Simulation summary

formula & space group & system & theory & remark & result \\
\hline
trigonal TiZr3S5Se3 & P3m1, trigonal & - & optPBE-vdW & doubtful: the gap is so narrow that the bands may be crossed or inverted & theoretical smallest direct gap 0.134 eV \\
rhombohedral KZn2BO3Cl2 & R32, rhombohedral & -0.75% biaxial strain parallel to (0001) & PBE0 & - & theoretical smallest direct gap 6.688 eV; energy relative to the unstrained cell 0.819 meV/atom; mean in-plane stress, positive in tension -0.819 GPa \\
cubic GeSi5N8 & F-43m, cubic & pressurized to 4 GPa & GFN1-xTB (tight binding) & - & theoretical smallest direct gap 3.996 eV \\
tetragonal Mg4SeTe3 & I-42m, tetragonal & +1.6% biaxial strain parallel to (001), zero out-of-plane strain & GW (G0W0 from PBE) & - & theoretical smallest direct gap 3.381 eV \\
rhombohedral In2Ga2AlP5 & R3m, rhombohedral & - & sX-LDA & - & theoretical smallest direct gap 1.294 eV \\
monoclinic AlB2N3 & Cm, monoclinic & pressurized to 8 GPa & HSE06 & - & theoretical smallest direct gap 4.585 eV \\
trigonal B2Al4P3As3 & P3m1, trigonal & - & HSE06 & - & theoretical smallest direct gap 1.098 eV \\
cubic K2NaIrH6 & Fm-3m, cubic & +1.6% biaxial strain parallel to (110), zero out-of-plane strain & OFR2 & - & theoretical smallest direct gap 2.604 eV \\